DFT-r2SCAN run on La2BiO2 (I4/mmm) (remark: doubtful) finished: mean density of states in a window of roughly ±0.4 eV centred on E_F = 0.154 states/eV per atom
DFT-PBEsol run on orthorhombic ZrTiSi4 (Amm2), neutral antisite Zr on the Ti sublattice (Zr_Ti), 30 atoms/cell finished: mean density of states in a window of roughly ±0.4 eV centred on E_F = 0.276 states/eV per atom
DFT-PBEsol run on rock-salt SnP (Fm-3m), Si substituting for P, 1 in 16 finished: mean density of states in a window of roughly ±0.4 eV centred on E_F = 0.332 states/eV per atom
DFT-r2SCAN run on monoclinic TaNbP2 (Cm), Hf on the Nb site (Hf_Nb) (site 1 of 3), 1 out of 9 finished: mean density of states in a window of roughly ±0.4 eV centred on E_F = 0.212 states/eV per atom
PBE+D3(BJ) run on hexagonal zirconium trichloride (ZrCl3) (P6_3/mcm), neutral missing Zr atom (v_Zr), 24 atoms/cell (remark: doubtful: the average over energy may be far from the value at the Fermi level itself, and can even change the other way) finished: mean density of states in a window of roughly ±0.4 eV centred on E_F = 0.017 states/eV per atom
DFT-PBE run on Hf3Zr2C5 (R-3m), P substituting for C (next to 6 Zr), 20% P finished: mean density of states in a window of roughly ±0.4 eV centred on E_F = 0.176 states/eV per atom
rev-vdW-DF2 run on hexagonal TiMoSe4 (P-6m2), Nb on the Ti site (Nb_Ti), x_Nb = 25% finished: mean density of states in a window of roughly ±0.4 eV centred on E_F = 0.371 states/eV per atom
DFT-r2SCAN run on orthorhombic PbSrNb2O6 (Cmmm), P on the O site (P_O) (2-fold site), 1 out of 18 finished: mean density of states in a window of roughly ±0.4 eV centred on E_F = 0.284 states/eV per atom
DFT-PBE run on Pt3TeSe5 (P3m1), neutral Se vacancy (site 5 of 5), 36-atom cell finished: mean density of states in a window of roughly ±0.4 eV centred on E_F = 0.322 states/eV per atom
DFT-PBEsol run on cubic MoW3 (Fm-3m) finished: mean density of states in a window of roughly ±0.4 eV centred on E_F = 0.516 states/eV per atom, direction-averaged Drude plasma frequency = 7.553 eV, bulk resistivity × MFP, directional mean = 7.949 10⁻¹⁶ Ω m², mixing energy relative to Mo and W in the Im-3m structure = -3.015 meV/atom
r2SCAN+rVV10 run on monoclinic IrPt3Si4 (Pm) finished: mean density of states in a window of roughly ±0.4 eV centred on E_F = 0.211 states/eV per atom
DFT-PBE run on orthorhombic RuWO5 (Amm2) finished: mean density of states in a window of roughly ±0.4 eV centred on E_F = 0.260 states/eV per atom
DFT-PBE run on hexagonal NbMoN2 (P-6m2) finished: mean density of states in a window of roughly ±0.4 eV centred on E_F = 0.411 states/eV per atom
AM05 run on trigonal GeSi2C2Sn (P3m1), neutral missing Ge atom (v_Ge), 24 atoms/cell finished: mean density of states in a window of roughly ±0.4 eV centred on E_F = 0.188 states/eV per atom
DFT-PBE run on Sn2Ge3Si3 (P1), P substituting for Ge (site 2 of 6), 1 in 12 finished: mean density of states in a window of roughly ±0.4 eV centred on E_F = 0.124 states/eV per atom
DFT-r2SCAN run on rhombohedral La3Pd2 (R-3) finished: mean density of states in a window of roughly ±0.4 eV centred on E_F = 0.988 states/eV per atom
DFT-PBE run on Nb4AsP3 (C2), neutral As-on-Nb antisite (site 2 of 3), 32-atom cell finished: mean density of states in a window of roughly ±0.4 eV centred on E_F = 0.377 states/eV per atom
DFT-PBE run on orthorhombic Ni3Ag3Al2 (Pmm2), Cd on the Al site (Cd_Al) (site 1 of 2), x_Cd = 25% finished: mean density of states in a window of roughly ±0.4 eV centred on E_F = 0.615 states/eV per atom
DFT-PBE run on monoclinic Pt3Ni5Si8 (Pm), neutral native Si interstitial (Si_i), 32 atoms/cell finished: mean density of states in a window of roughly ±0.4 eV centred on E_F = 0.302 states/eV per atom
r2SCAN+D3(BJ) run on monoclinic MoW3Te8 (Pm), Br on the Te site (Br_Te) (site 7 of 8), x_Br = 12.5% finished: mean density of states in a window of roughly ±0.4 eV centred on E_F = 0.246 states/eV per atom
PBE+D3(BJ) run on WSnS4 (Pmma) finished: mean density of states in a window of roughly ±0.4 eV centred on E_F = 0.321 states/eV per atom
DFT-r2SCAN run on hexagonal close-packed aluminum, neutral native Al interstitial (Al_i), 48 atoms/cell (remark: doubtful) finished: mean density of states in a window of roughly ±0.4 eV centred on E_F = 0.409 states/eV per atom
PBE+D3(BJ) run on monoclinic NbSnS2Se2 (P2/m) finished: mean density of states in a window of roughly ±0.4 eV centred on E_F = 0.383 states/eV per atom
DFT-PBEsol run on L12 TiPt3, Ag on the Pt site (Ag_Pt), 1 out of 24 (remark: doubtful) finished: mean density of states in a window of roughly ±0.4 eV centred on E_F = 0.574 states/eV per atom
DFT-PBEsol run on famatinite-type Cu3AsSe4, Sn on the As site (Sn_As), 1 out of 4 finished: mean density of states in a window of roughly ±0.4 eV centred on E_F = 0.388 states/eV per atom
DFT (LDA) run on hexagonal WAl5 (P6_322) finished: mean density of states in a window of roughly ±0.4 eV centred on E_F = 0.179 states/eV per atom
DFT-PBE run on tetragonal Nb3B2 (P4/mbm) finished: mean density of states in a window of roughly ±0.4 eV centred on E_F = 0.319 states/eV per atom
DFT-r2SCAN run on trigonal SnGe3 (P3m1), neutral missing Ge atom (v_Ge) (site 5 of 6), 32 atoms/cell (remark: doubtful: a label or description may not fit the structure that was computed) finished: mean density of states in a window of roughly ±0.4 eV centred on E_F = 0.216 states/eV per atom
AM05 run on orthorhombic ZrTi2V2N5 (Immm) finished: mean density of states in a window of roughly ±0.4 eV centred on E_F = 0.578 states/eV per atom
DFT-r2SCAN run on orthorhombic Ag3CuNi2Sn2 (Amm2), neutral missing Cu atom (v_Cu), 32 atoms/cell finished: mean density of states in a window of roughly ±0.4 eV centred on E_F = 0.476 states/eV per atom
optB88-vdW run on WGeSi (I4mm) finished: mean density of states in a window of roughly ±0.4 eV centred on E_F = 0.198 states/eV per atom
PW91 run on HfMoN2 (P-6m2), neutral Hf-on-Mo antisite, 36-atom cell finished: mean density of states in a window of roughly ±0.4 eV centred on E_F = 0.473 states/eV per atom